crystal & system & method & remark & average length of the bonds undergoing the stretching vibration [Å] & bond-projected interatomic force constant in Cartesian coordinates [eV/Å²] & H···O hydrogen bond distance [Å] \\
\hline
(101)-oriented alpha-cristobalite SiO$_2$ with 4.9 Q3 Si-OH surface sites per nm² & band of the O-H stretch of weakly hydrogen-bonded OH bonded to Si (the higher in wavenumber of 2 such; one mode per cell) at the reacting site after the step La-O-H* + HfCl4 → La-O-HfCl3* + HCl (earlier: LaCp3 binds at O-H and loses Cp as CpH, then H2O replaces the grafted group's Cp with OH, releasing CpH (twice)), in-plane cell area of 1.6 nm² & r2SCAN+rVV10 & the product may have lower forms & 0.967 & 47.8 & 2.59 \\